[r2SCAN] Ga₂LaRu (P2₁/m, #11): average imaginary part of the interband relative permittivity (800–2500 nm) = 33
[r2SCAN] GaIr₃ (I4/mmm, #139): average imaginary part of the interband relative permittivity (800–2500 nm) = 48
[r2SCAN] AuC₂PZr₄ (P6̄m2, #187): average imaginary part of the interband relative permittivity (800–2500 nm) = 39
[r2SCAN] N₄Nb₂Y (Cmcm, #63): average imaginary part of the interband relative permittivity (800–2500 nm) = 4.7